Calculated properties

Crystal & Symmetry & Case & Functional & Remark & Result \\
\hline
uncovered (111) face of aluminum & - & C atom (bonded to 2 H, C and Zn; one of 2 alike) of intact adsorbed ZnEt2, θ = 0.91 nm⁻² & r²SCAN+rVV10 & at best metastable, as a reacted form is lower & distance from C to its nearest bonded H neighbour 1.09 Å; longest C–H bond length 1.10 Å; d(C–C) 1.52 Å; internuclear distance of the carbon-zinc bond 2.01 Å; vertical position with respect to the top non-H surface atom prior to adsorption 3.2 Å \\
clean (0001) facet of Ru & - & reaction Ru(tmm)(CO)3 → C7H5O3Ru* + H* (by C-H scission; Ru(tmm)(CO)3 = tricarbonyl(trimethylenemethane)ruthenium) at a full inhibitor layer of thiophene (bound by thiophene → C4H4S*; 2.5 per nm²), 1.57 nm² supercell, gas pressure 10 Pa & transition-state theory on r²SCAN+rVV10 & not checked against measurements; with estimated vibrations & log10 of the prefactor of the reaction from the adsorbed state in s⁻¹ at 250 °C 12.5; log10 k$_{fwd}$ (k$_{fwd}$ in s⁻¹, adsorbed reactant) at 250 °C 2.4 \\
one nickel atom incorporated at the ruthenium lattice site 4.2 Å below the ruthenium/silicon-terminated (110) surface of RuSi with the CsCl-type structure & - & - & BEEF-vdW on rescaled rev-vdW-DF2 geometries & the same calculation in rev-vdW-DF2 missed its lab check on pure metals & substitutional formation energy referenced to ferromagnetic solid Ni and to solid Ru 1.08 eV \\
rearranged form of amorphous InGaZnO4 with OH & - & recoil ejection of Ga(OH) from the surface, recoil group: whole Ga(OH), direction: outward normal, Ga-O bonds to surface: 3, depth of group's Ga below highest atom: 2.48 Å, cell: 1.16 nm², temperature: 0 K & r²SCAN molecular dynamics & not checked against measurements; a learned potential made the glass & estimated outward kinetic energy E$_k$ retained by GaO(OH) after ejection by a recoil of 19.68 eV 5.99 eV \\
tetragonal hafnium silicate (HfSiO$_4$) & I4$_1$/amd, #141 & $\mathrm{v_{Si}}$, net magnetization 2 μB (q = -2), 1 μB (q = -3) & DD-r²SCAN + one-dimensional multiphonon theory with HSE06 coupling & one charge is never the lowest (negative U); the spin is unsure; from an extrapolated curve; other routes probably dominate; such values missed their lab check badly, and real capture can be far faster & direct multiphonon hole capture cross-section at 300 K, charge state -3 4.3e-21 cm² \\
the aqueous cleavage of the Ge-F bond of [GeF5-F]²⁻ by water (helped by HF) & - & 3 further explicit waters, etchant at 1 mol/L, dissociative path & ωB97M-V/SMD//B3LYP-D4 & this method missed its lab check; no saddle was found, so a constrained structure stands in for it; continuum solvation is poor at so high a charge & relative electronic energy of TS2 (Ge–O bond forming, separated reactants = 0) 31.0 kJ mol⁻¹ \\
the aqueous equilibrium [VO(OH)3] + H3PO4 + H2O ⇌ [VO2(H2PO4)(H2O)3] & - & ligand, in any protonation state: phosphate & ωB97M-V/SMD//B3LYP-D4 with 12 explicit outer waters & not checked against measurements, and ωB97M-V/SMD's mean absolute error on binding constants is 1.8 log units & log K at 25 °C 0.7; standard Gibbs free energy of reaction at 25 °C -3.8 kJ mol⁻¹ \\
tetragonal LuOs$_2$Si$_2$ & I4/mmm, #139 & (001) surface orientation, [100] transport direction, no grain boundaries, purely diffuse surface scattering & r²SCAN + a Boltzmann size-effect model & not checked against measurements; its bulk resistivity comes from a calculation that missed its lab check & resistivity of a 5 nm wide square wire at 295 K 49.6 micro-ohm cm; resistivity of a 10 nm wide square wire at 295 K 35.1 micro-ohm cm; resistivity of a 20 nm wide square wire at 295 K 27.8 micro-ohm cm \\
intermediate local minimum on the potential energy surface for the gas-phase addition MoOF$_4$ + BCl$_3$ → Mo(BCl$_2$O)ClF$_4$ & - & 2S+1 = 1, both reactant-side and product-side bonds present & ωB97X-D3(BJ) & - & distance between the B and Cl atoms whose bond is broken in the reaction 2.00 Å; B-Cl MBO (bond broken on reaction) 0.68; r_Mo–Cl (bond formed during the reaction) 2.50 Å; molybdenum-chlorine bond order from Mayer analysis for the bond that the reaction forms 0.73; r_B–O (bond formed during the reaction) 1.51 Å; boron-oxygen bond order from Mayer analysis for the bond that the reaction forms 0.78 \\
reactant complex of the gas-phase reaction Al(CH3CH(CH3)O)(CH3)2 + cyclo[CH2SiH2CH2SiH2] → Al(CH2SiH2CH2SiH2OCH(CH3)2)(CH3)2 & - & singlet; second reactant: a molecular model of a carbosilane ring of two Si; surface modeled: a low-k organosilicate & ωB97X-D3(BJ) & - & entropy change from the isolated reactants at 298 K and 1 bar -189.7 J/(mol K); Al···H separation in the additional bonding contact between the reactants 1.98 Å; Al-H Mayer bond order (extra bond between the reactants) 0.18; Hirshfeld group charge Q of the atoms originating from the first reactant -0.09 e \\
monoclinic HfO2 & P21/c & Nb on Hf's site, charge -1, spin 1, about C1 symmetry, nucleus: Nb with 7 O at 2.11 to 2.28 Å, part of the defect and with the most spin & r²SCAN on HSE06 geometries & - & net unpaired spin inside the atomic Voronoi polyhedron 1.433 electrons \\
cubic ruthenium aluminide (RuAl) & Pm$\bar{3}$m, #221 & isolated 1.81 nm thick (111) slab, 21 atomic planes, top and bottom surfaces terminated by aluminum & r2SCAN & - & relaxed interlayer spacing d_1,2 (layers numbered from the top) 0.651 Å; relaxed interlayer spacing d_2,3 (layers numbered from the top) 0.929 Å; relaxed interlayer spacing d_3,4 (layers numbered from the top) 0.866 Å \\
wurtzite-structure ZnO with 4.17% cation-site occupancy by gallium and 2.08% charge-compensating metal-site vacancies & - & stress-free, Zn$_{45}$Ga$_2$O$_{48}$ SQS supercell, one configuration & PBEsol & not checked against measurements & basal-plane static dielectric constant at fixed strain 9.97; κ$_{33}$ (static, fixed strain) 11.45 \\
α-cristobalite SiO2(101) with 4.9 single silanols per nm² & - & surface O atom (bonded to H and Si, and to Hf of the adsorbate; donating an H bond to N; level with the adsorbate-free surface's top heavy atom) beside the adsorbed product of the step O-Hf(C5H5)(NMe2)2* + O3 → O-Hf(NMe2)2(C5H5O3)* (earlier: HfCp(NMe2)3 binds at O-H and loses NMe2 as HNMe2), coverage 0.61 per nm² & r²SCAN on r²SCAN+rVV10 geometries & the product may have lower forms & ground-state QTAIM charge of O -1.50 e; Bader charge on core-ionised O, counting the hole's positive charge -0.91 e \\
gas-phase dissociative ionization e⁻ + GaMe(iPr) → GaMe⁺ + iPr + 2 e⁻ & - & - & ωB97M-V//ωB97X-D3(BJ) & not checked against measurements & thermochemical threshold at 0 K 8.78 eV \\
substrate-free Hf$_{0.5}$Zr$_{0.5}$O$_2$ film with a thickness of 6 cation layers, cut parallel to the (001) plane of the polar Pca21 crystal & - & polar axis: c, cation order: alternating Hf/Zr planes, cell: 1×2 (53 Å²), adsorbates per cell: 2 OH⁻ (positive face) and 2 H⁺ (negative face) & one-shot HSE06 on r²SCAN+rVV10 orbitals and geometries & not checked against measurements; sensitive to the arrangement of H; the k-mesh can miss a band edge & ionization potential of the positively poled surface 7.61 eV; ionization energy (IE) at the face with negative polarization charge 6.65 eV; electron affinity (positive polarization face) 2.27 eV; χ (P⁻ surface) 1.31 eV; calculated band gap (counting any surface states) 5.33 eV \\